## amorphous Al2O3 on amorphous InGaZn4O7, O atom (bonded to 3 Al at 1.79 to 1.87 Å; 2.1 Å from the defect's centre; 2.0 Å into the amorphous Al2O3 from the interface) at an O vacancy with added 2 H (charge +2; 1.2 Å into the amorphous Al2O3 from the interface) in a stack
HSE06 ΔSCF results
remark: atoms' shifts narrowly missed their lab check; one small model of the interface; includes a wider rearrangement of the stack
ΔBE (O 1s, same atom, with defect minus without): 1.50 eV

## amorphous InGaZnO4 (cooled at 3 K/ps), O atom (of a hydroxyl; neighbours Zn at 1.97 Å (which has 4 O), In at 2.12 Å (6 O); H at 0.971 Å; 0.97 Å from the defect) at interstitial H (charge +1; as a hydroxyl; nearest metals Zn at 2.4 Å, In at 2.7 Å, Zn at 2.9 Å, Ga at 3.0 Å and Zn at 3.0 Å)
LAK ΔSCF on r²SCAN geometries results
remark: a learned potential made the glass; includes a lasting rearrangement of the glass; without the cell's charged background, about 0.2 eV higher per unit of positive charge
O 1s core-level shift (CLS) from the mean O binding energy in the pristine film: 1.27 eV

## a-In-Zn-O (cation ratio In:Zn = 2:1), O atom (neighbours In at 2.13 Å (which has 6 O), In at 2.18 Å (3 O), In at 2.22 Å (5 O), In at 2.32 Å (5 O); 2.04 Å from the defect) at an O vacancy holding one H (charge -1; as H on metal; the missing O was bonded to 3 In and 1 Zn; nearest metals In at 1.8 Å, In at 2.0 Å, Zn at 2.1 Å, In at 3.2 Å and In at 3.4 Å)
HSE06 ΔSCF on r²SCAN geometries results
remark: not checked against measurements; a learned potential made the glass; it may ionize in a larger cell; metals trap two of the electrons, and in HSE06 such forms are almost never as stable as charge +1; includes a lasting rearrangement of the glass; without the cell's charged background, about 0.2 eV higher per unit of positive charge
O 1s core-level shift (CLS) from the mean O binding energy in the pristine film: -0.28 eV

## HfO2 with an interfacial layer of SiO2 on Si0.75Ge0.25(001) strained to match silicon, O atom (bonded to 2 Si at 1.61 to 1.64 Å with an angle of 139°; 3.5 Å from the defect's centre; 0.8 Å into the amorphous SiO2 from the Si0.75Ge0.25/SiO2 interface at the channel's lower face) at a Si dangling bond (backed by two Ge and one Si) (charge 0; spin moment 1 μB; 0.6 Å into the Si0.75Ge0.25 from the Si0.75Ge0.25/SiO2 interface at the channel's lower face) in a stack
r²SCAN ΔSCF on HSE06 geometries results
remark: atoms' shifts narrowly missed their lab check; one small model of the interface; the alloy is an ordered stand-in; the mean of any spin-split line
O 1s XPS chemical shift from the mean line inside the amorphous SiO2 on the top face of the channel in the defect-free stack: -0.80 eV

## Mo(110) (clean surface), O atom (bonded to Ru, and to 3 Mo of the surface; one of 3 alike) of intact adsorbed RuO4, at a coverage of 0.89/nm²
PBEsol ΔSCF on r²SCAN+rVV10 geometries results
remark: not checked against measurements; partly dissociated, with a bond stretched by over 18%; at best metastable, as a reacted form is lower
O 1s core-electron binding energy shift (ΔCEBE) relative to O bound to Ru in an isolated RuO4 molecule once the adsorbate-free substrate's work function is added: -3.50 eV

## monoclinic ZrO2 (P21/c, No. 14), tin-for-zirconium substitution, charge -2, atom: O with 3 Zr at 2.11 to 2.19 Å and 1 Sn at 2.60 Å, 2.6 Å from the defect
PBEsol ΔSCF on r²SCAN geometries results
remark: such values missed their lab check
oxygen 1s core-electron binding energy minus its value at the same site in the defect-free lattice: -0.84 eV
O 1s XPS chemical shift vs. the mean of all oxygen sites in the defect-free crystal: -0.62 eV

## amorphous Al2O3 capped with amorphous HfO2, O atom (bonded to 1 Al at 1.84 Å and 2 Hf at 2.08 to 2.12 Å; 2.8 Å from the defect's centre; 1.7 Å into the amorphous HfO2 from the interface) at an O vacancy (charge +1; spin moment 1 μB; 3.1 Å into the amorphous HfO2 from the interface) in a stack
HSE06 ΔSCF results
remark: atoms' shifts narrowly missed their lab check; one small model of the interface; the mean of any spin-split line
ΔBE (O 1s, same atom, with defect minus without): 0.26 eV

## Ir(111) (clean surface), O atom (in MoO2; bonded to Mo) of the adsorbed product of the step MoO2Cl* → MoO2* + Cl* (earlier: MoO2Cl2 dissociates at its bond to Cl), at a coverage of 0.98/nm²
PBEsol ΔSCF on r²SCAN+rVV10 geometries results
remark: not checked against measurements; the product may have lower forms
O 1s core-electron binding energy shift (ΔCEBE) relative to O bound to Mo in an isolated MoO2Cl2 molecule once the adsorbate-free substrate's work function is added: -3.59 eV

## GaN(0001) with an overlayer of Al2O3, O atom (bonded to 3 Al at 1.73 to 1.89 Å; 2.2 Å from the defect's centre; 3.0 Å into the amorphous Al2O3 from the interface at the Ga face (0001) of GaN) at an O vacancy (charge 0; 3.6 Å into the amorphous Al2O3 from the interface at the Ga face (0001) of GaN) in a stack
HSE06 ΔSCF results
remark: atoms' shifts narrowly missed their lab check; one small model of the interface; the glass has partly ordered
ΔBE (O 1s, same atom, with defect minus without): 0.14 eV

## amorphous In-Ga-Zn-O (In:Ga:Zn = 1:3:6), O atom (of a hydroxyl; neighbours Zn at 2.08 Å (which has 5 O), Zn at 2.15 Å (5 O), In at 2.32 Å (6 O); H at 0.966 Å; 0.97 Å from the defect) at interstitial H (charge +1; as a hydroxyl; nearest metals Zn at 2.5 Å, Zn at 2.5 Å, Zn at 2.5 Å, In at 2.6 Å and Zn at 3.1 Å)
r²SCAN ΔSCF results
remark: a learned potential made the glass; without the cell's charged background, about 0.2 eV higher per unit of positive charge
O 1s core-level shift (CLS) from the mean O binding energy in the pristine film: 1.20 eV

## Al2O3 on As-terminated GaAs(001), O atom (bonded to 3 Al at 1.78 to 1.93 Å; 2.6 Å into the amorphous Al2O3 from the interface) in a stack
r²SCAN ΔSCF on HSE06 geometries results
remark: atoms' shifts narrowly missed their lab check; one small model of the interface
O 1s binding energy shift relative to the average inside the amorphous Al2O3: 0.02 eV

## a-Ga-Zn-O (cation ratio Ga:Zn = 1:1), O atom (neighbours Ga at 1.86 Å (which has 4 O), Ga at 1.94 Å (3 O), Zn at 1.94 Å (4 O); 3.08 Å from the defect) at an O vacancy (charge 0; the missing O was bonded to 1 Ga and 2 Zn; nearest metals Ga at 1.4 Å, Zn at 1.6 Å, Zn at 2.2 Å, Ga at 3.1 Å and Ga at 3.5 Å)
r²SCAN ΔSCF results
remark: not checked against measurements; a learned potential made the glass
O 1s core-level shift (CLS) from the mean O binding energy in the pristine film: -0.09 eV

## amorphous In-Ga-Zn oxide (In:Ga:Zn = 1:1:4), O atom (neighbours Zn at 1.97 Å (which has 4 O), Zn at 1.99 Å (4 O), Zn at 2.01 Å (4 O), Zn at 2.03 Å (4 O)), defect-free, quenched sample 3
LAK ΔSCF on r²SCAN geometries results
remark: not checked against measurements; a learned potential made the glass
O 1s core-level shift (CLS) from the mean O binding energy in the pristine film: -0.50 eV

## amorphous In-Ga-Zn oxide (In:Ga:Zn = 4:1:1), O atom (neighbours Zn at 1.94 Å (which has 5 O), In at 2.10 Å (6 O), In at 2.19 Å (6 O), In at 2.27 Å (6 O)), defect-free, quenched sample 4
LAK ΔSCF on r²SCAN geometries results
remark: not checked against measurements; a learned potential made the glass
O 1s core-level shift (CLS) from the mean O binding energy in the pristine film: -0.40 eV

## bixbyite In2O3 (Ia-3, No. 206), iridium-for-indium substitution, charge 0, on the In site with 6 O at 2.18 Å, atom: O with 1 Ir at 2.09 Å and 3 In at 2.16 to 2.22 Å, 2.1 Å from the defect
r²SCAN ΔSCF results
remark: such values missed their lab check
O 1s BE shift vs. pristine crystal: 0.12 eV
O 1s initial-state CLS vs. defect-free bulk: 0.25 eV
final-state relaxation contribution to the O 1s BE shift from the perfect-lattice value: -0.13 eV

## (101) surface of α-cristobalite SiO2 with a single-silanol density of 4.9 nm⁻², O atom (in C3H9O3Si; bonded to C and Si; accepting an H bond from O; one of 3 alike) of the adsorbed product of the step O-H* + SiPh(OMe)3 → O-Si(OMe)3* + C6H6, at a coverage of 0.61/nm²
PBEsol ΔSCF on r²SCAN+rVV10 geometries results
remark: not checked against measurements; the product may have lower forms
core-level O 1s binding-energy shift (relative to O bonded to C and Si in gaseous SiPh(OMe)3): 0.68 eV

## (0001) face of SiC (4H polytype) bearing one OH per uppermost Si atom, O atom (bonded to C and Hf; accepting an H bond from O; one of 4 alike) of intact adsorbed Hf(OMe)4, at a coverage of 1.02/nm²
r²SCAN ΔSCF on r²SCAN+rVV10 geometries results
remark: not checked against measurements; an idealized termination
O 1s binding energy shift relative to O bonded to C and Hf in gas-phase Hf(OMe)4: -1.29 eV
initial-state part of the O 1s shift (relative to O bonded to C and Hf in gaseous Hf(OMe)4): -0.11 eV
final-state (screening) part of the O 1s shift (relative to O bonded to C and Hf in gaseous Hf(OMe)4): -1.18 eV

## amorphous In-Ga-Zn oxide (In:Ga:Zn = 5:1:3), O atom (neighbours Ga at 1.87 Å (which has 3 O), In at 2.14 Å (6 O), In at 2.32 Å (5 O); 3.74 Å from the defect) at an O vacancy holding one H (charge -1; as H on metal; the missing O was bonded to 1 Ga and 2 Zn; nearest metals Zn at 2.0 Å, Zn at 2.0 Å, Ga at 2.1 Å, In at 2.6 Å and Ga at 3.3 Å)
HSE06 ΔSCF on r²SCAN geometries results
remark: not checked against measurements; a learned potential made the glass; metals trap two of the electrons, and in HSE06 such forms are almost never as stable as charge +1; without the cell's charged background, about 0.2 eV higher per unit of positive charge
O 1s core-level shift (CLS) from the mean O binding energy in the pristine film: -0.46 eV

## anatase TiO2 (I41/amd, No. 141), vanadium-for-titanium substitution, charge +1, atom: O with 1 V at 1.79 Å and 2 Ti at 2.04 to 2.09 Å, 1.8 Å from the defect
r²SCAN ΔSCF results
remark: such values missed their lab check
O 1s BE shift vs. pristine crystal: 0.24 eV
O 1s initial-state CLS vs. defect-free bulk: 0.53 eV
final-state relaxation contribution to the O 1s BE shift from the perfect-lattice value: -0.29 eV

## a-In-Ga-O (cation ratio In:Ga = 1:1), O atom (neighbours Ga at 1.87 Å (which has 4 O), Ga at 1.94 Å (5 O), In at 2.23 Å (7 O), In at 2.29 Å (6 O)), defect-free quenched configuration #4
HSE06 ΔSCF on r²SCAN geometries results
remark: not checked against measurements; a learned potential made the glass
O 1s core-level shift (CLS) from the mean O binding energy in the pristine film: 1.04 eV

## structural model 3 of SiO2 on (001)-oriented Si, O atom (bonded to 3 Si at 1.75 to 1.82 Å; 2.1 Å from the defect's centre; 2.1 Å into the Si from the interface) at a regular Si-Si bond with added H (charge +1; 1.1 Å into the Si from the interface) in a stack
PBEsol ΔSCF on HSE06 geometries results
remark: atoms' shifts narrowly missed their lab check; one small model of the interface; the named bond stays whole, and another breaks; includes this model's interface dipole
ΔBE(O 1s) vs. the interior mean of defect-free amorphous SiO2: 0.37 eV
initial-state component of the O 1s binding-energy shift, referenced to the average peak position inside the pristine a-SiO2: 2.06 eV
core-hole screening part of the oxygen 1s XPS peak shift from the mean position inside the defect-free amorphous SiO2 layer: -1.69 eV

## Ru(0001), with a quarter layer of O in hcp hollows (2×2), O atom (bonded to H and C; donating an H bond to O) of intact adsorbed CF3COOH, coverage 0.99 per nm²
r²SCAN ΔSCF on r²SCAN+rVV10 geometries results
remark: not checked against measurements
XPS chemical shift of O 1s vs. O bonded to H and C in the free CF3COOH molecule, corrected by adding the adsorbate-free surface's work function: -2.88 eV
initial-state part of the O 1s shift (relative to O bonded to H and C in gaseous CF3COOH, after adding the adsorbate-free surface's work function): 0.11 eV
final-state (screening) part of the O 1s shift (relative to O bonded to H and C in gaseous CF3COOH, after adding the adsorbate-free surface's work function): -2.99 eV

## TaN(001)/a-HfO2/TaN(001) MIM structure with 4.8 added oxygen atoms per nm², O atom (bonded to 2 Ta at 2.01 to 2.09 Å and 1 Hf at 2.14 Å; 1.7 Å into the amorphous HfO2 from the electrode's outer plane) in a stack
PBEsol ΔSCF on r²SCAN geometries results
remark: atoms' shifts narrowly missed their lab check; one small model of the interface; the stack has a lower, rebuilt form; the shift's zero is unsure by a few tenths of an eV
O 1s CLS vs. mean BE in a-HfO2 at 3–5.5 Å from the metal: -0.31 eV
initial-state term of ΔEB(O 1s) relative to the mean EB at 3–5.5 Å from the metal in the a-HfO2: 0.18 eV
O 1s final-state shift vs. the mean BE in a-HfO2 at 3–5.5 Å from the metal: -0.49 eV

## amorphous Al2O3 on amorphous SiO2, O atom (bonded to 1 Si at 1.60 Å and 1 Al at 1.73 Å with an angle of 109°; 4.7 Å from the defect's centre; 0.5 Å into the amorphous Al2O3 from the interface) at an O vacancy (charge 0; 1.7 Å into the amorphous SiO2 from the interface) in a stack
PBEsol ΔSCF on HSE06 geometries results
remark: atoms' shifts narrowly missed their lab check; one small model of the interface
ΔBE(O 1s) vs. the interior mean of defect-free amorphous Al2O3: -0.52 eV
initial-state component of the O 1s binding-energy shift, referenced to the average peak position inside the pristine a-Al2O3: -0.82 eV
core-hole screening part of the oxygen 1s XPS peak shift from the mean position inside the defect-free amorphous Al2O3 layer: 0.30 eV

## amorphous In-Ga-Zn-O (In:Ga:Zn = 2:1:1), O atom (of a hydroxyl; neighbours In at 2.13 Å (which has 6 O), In at 2.18 Å (6 O), In at 2.51 Å (5 O); H at 1.004 Å; 1.0 Å from the defect) at interstitial H (charge -1; as a hydroxyl; nearest metals In at 2.8 Å, In at 2.8 Å, In at 2.9 Å, In at 3.0 Å and In at 3.1 Å)
LAK ΔSCF on r²SCAN geometries results
remark: a learned potential made the glass; it may ionize in a larger cell; metals trap two of the electrons, and in HSE06 such forms are almost never as stable as charge +1; includes a lasting rearrangement of the glass; without the cell's charged background, about 0.2 eV higher per unit of positive charge
O 1s core-level shift (CLS) from the mean O binding energy in the pristine film: 0.84 eV

## HfO2/nitrided SiO2 on Si(001), O atom (bonded to 2 Si at 1.65 to 1.71 Å with an angle of 142°; 2.9 Å from the defect's centre; 1.2 Å into the amorphous SiO2 from the Si/SiO2 interface at the channel's upper face) at a Si dangling bond (backed by three Si) (charge 0; spin moment 1 μB; 1.1 Å into the Si from the Si/SiO2 interface at the channel's upper face) in a stack
PBEsol ΔSCF on HSE06 geometries results
remark: atoms' shifts narrowly missed their lab check; one small model of the interface; the mean of any spin-split line
O 1s XPS chemical shift from the mean line inside the amorphous SiO2 on the top face of the channel in the defect-free stack: -0.73 eV

## Si-terminated bare CoSi2(111) surface (outermost trilayer Si-Co-Si), O atom (in OH; bonded to H, and to Si of the surface) of reacted acetic acid (split into C2H3O (on Co and Si) and OH (on Si)), at a coverage of 0.91/nm²
RPBE ΔSCF on r²SCAN+rVV10 geometries results
remark: not checked against measurements; other products may be lower
XPS chemical shift of O 1s vs. O bonded to H and C in the free AcOH molecule, corrected by adding the adsorbate-free surface's work function: -3.75 eV

## Cu(111) (clean surface), O atom (bonded to H and O) of intact adsorbed H2O2, at a coverage of 1.14/nm²
r²SCAN ΔSCF on r²SCAN+rVV10 geometries results
remark: not checked against measurements; at best metastable, as a reacted form is lower
shift in oxygen 1s binding energy from that of oxygen bonded to hydrogen and oxygen in H2O2 vapour, once the work function of the surface without the adsorbate is added: -3.96 eV
initial-state part of the O 1s shift (relative to O bonded to H and O in gaseous H2O2, after adding the adsorbate-free surface's work function): 0.68 eV
final-state (screening) part of the O 1s shift (relative to O bonded to H and O in gaseous H2O2, after adding the adsorbate-free surface's work function): -4.64 eV

## amorphous Al2O3 capped with amorphous ZrO2, O atom (bonded to 3 Al at 1.73 to 2.00 Å; 4.0 Å from the defect's centre; 2.6 Å into the amorphous Al2O3 from the interface) at interstitial H (charge -1; 0.3 Å into the amorphous ZrO2 from the interface) in a stack
HSE06 ΔSCF results
remark: atoms' shifts narrowly missed their lab check; one small model of the interface
ΔBE (O 1s, same atom, with defect minus without): -0.22 eV

## amorphous In-Ga-Zn-O (In:Ga:Zn = 2:1:2), O atom (neighbours In at 2.13 Å (which has 5 O), In at 2.20 Å (6 O), In at 2.22 Å (5 O), In at 2.52 Å (6 O); 2.34 Å from the defect) at an O vacancy (charge +2; the missing O was bonded to 3 In and 1 Zn; nearest metals In at 2.1 Å, Zn at 2.1 Å, In at 2.3 Å, In at 2.7 Å and In at 3.3 Å)
HSE06 ΔSCF on r²SCAN geometries results
remark: not checked against measurements; a learned potential made the glass; without the cell's charged background, about 0.2 eV higher per unit of positive charge
O 1s core-level shift (CLS) from the mean O binding energy in the pristine film: -0.47 eV

## bare (010) surface of NiSi (space group Pnma, b < a and b < c), O atom (in O3Ru; bonded to Ru, and to Si of the surface) of reacted RuO4 (split into O3Ru (on Ni and Si) and O (on Si)), at a coverage of 0.89/nm²
RPBE ΔSCF on r²SCAN+rVV10 geometries results
remark: not checked against measurements; the thin slab distorts; the surface is metastable, as it has a lower form; other products may be lower
O 1s core-electron binding energy shift (ΔCEBE) relative to O bound to Ru in an isolated RuO4 molecule once the adsorbate-free substrate's work function is added: -5.44 eV

## NH2/H-terminated AlN(10-10) (one NH2 on each top-layer Al, one H on each top-layer N), O atom (in C3H9AlNO; bonded to C and Al; accepting 2 H bonds from N) of the adsorbed product of the step N-AlMe(OiPr)* + NH3 → N-Al(NH2)(OiPr)* + CH4 (earlier: AlMe2(OiPr) monomer binds at N-H and loses Me as CH4), at a coverage of 1.08/nm²
r²SCAN ΔSCF on r²SCAN+rVV10 geometries results
remark: not checked against measurements; the product may have lower forms
O 1s CLS vs. the central O of C–O–Al in gaseous Me2AlOiPr: -1.42 eV
initial-state part of the O 1s shift (relative to O bonded to C and Al in gaseous AlMe2(OiPr)): -0.30 eV
final-state (screening) part of the O 1s shift (relative to O bonded to C and Al in gaseous AlMe2(OiPr)): -1.12 eV